Simulation summary

formula & symmetry & system & functional & remark & result \\
\hline
Hf4MnRh3 & P4/mmm & (110) surface, 4.5 Å film & DFT-PBEsol & - & density of states within about 0.2 eV of the Fermi energy 0.792 states/eV per atom; spin polarization near E$_{F}$ -19.54 %; max. atomic spin moment m$_{s}$ 2.216 Bohr magnetons \\
TiAgAl$_{2}$ & P4mm, tetragonal & (110) surface, 8.4 Å film & DFT-PBEsol & - & density of states within about 0.2 eV of the Fermi energy 0.676 states/eV per atom \\
Mg$_{2}$Nb$_{2}$O$_{7}$ & C2/m, monoclinic & (110) surface, 15.5 Å film & PET-MAD-S 1.6 (machine-learned potential) & - & surface energy per unit area 0.78 J/m^2 \\
Mg4IrRhSn2 & P-6m2 & neutral Rh-on-Mg antisite (next to 1 Ir, 4 Mg, 3 Rh and 3 Sn), 32-atom cell & DFT-PBEsol & - & density of states within about 0.4 eV of the Fermi energy 0.430 states/eV per atom \\
CuAgAl2Te4 & I-4 & - & PET-OMat-S (machine-learned potential) & - & bulk elastic modulus 46 GPa \\
WMo$_{2}$Se$_{4}$Te$_{2}$ & - & bismuth substitutional on selenium (Bi$_\text{Se}$) (site 2 of 4) in a sheet, 1 in 12 & MS0 & - & total magnetization of the cell 1 Bohr magnetons; max. atomic spin moment m$_{s}$ 0.246 Bohr magnetons \\
BaScAu & P4/nmm & Hf substituting for Sc, 1 in 8 & DFT-PBEsol & - & density of states within about 0.4 eV of the Fermi energy 1.206 states/eV per atom \\
CrAlSe$_{3}$ & Cmc2$_{1}$, orthorhombic & isolated sheet, 2 layers & DFT-r2SCAN & - & CBM depth below vacuum 5.11 eV \\
LiBa2Sr2Bi3O12 & Fmmm & - & DFT-HSE06 & - & mass density 7.134 g/cm³; average nearest-neighbour interatomic distance 2.229 angstrom; cell length a 8.399 angstrom; lattice constant b 11.83 angstrom; c lattice constant 11.95 angstrom; avg. distance from Ba to its 12 NNs 2.990 angstrom \\
cubic Rb$_{3}$Bi & - & (110) surface, 9.5 Å film & MS-PBEl & - & CBM depth below vacuum 2.38 eV \\
TlAsSe3(100) surface & P21 & 14.3 Å thick film & BEEF-vdW & - & ionisation energy 4.92 eV \\
LaPdCuSn$_{2}$ & P2$_{1}$/m, monoclinic & (010) surface, 6.7 Å film & DFT-HSE06 & - & density of states within about 0.2 eV of the Fermi energy 0.565 states/eV per atom \\
fluorite americium(IV) oxide & - & nitrogen substitutional on oxygen (N$_\text{O}$), 1 in 16 & DFT-r2SCAN & doubtful & density of states within about 0.4 eV of the Fermi energy 0.648 states/eV per atom; spin polarization near E$_{F}$ 100 % \\
Ir3Cu2 & R-3m & (10-11) surface, 9.2 Å film & CHGNet 0.3.0 (machine-learned potential) & - & surface energy per unit area 1.69 J/m^2 \\
full-Heusler TiMn2Ge & Fm-3m & - & vdW-DF-cx & - & total magnetic moment per atom 0.49 μB/atom \\
Li$_{2}$RaGeSe$_{4}$ & I-42m, tetragonal & (100) surface, 10.5 Å film & DFT-HSE06 & - & ionisation energy 6.34 eV \\